Calculated properties

Formula  Symmetry  Case  Theory  Quadrupole splitting (QS) at the Au site [mm/s]  Electric field gradient V$_{zz}$ at Au [×10²¹ V/m²]  EFG asymmetry (Au)
orthorhombic Ba$_2$RhAu  Amm2  recoil-free γ-ray resonance absorption by gold-197  r2SCAN  3.28  27.6  0.87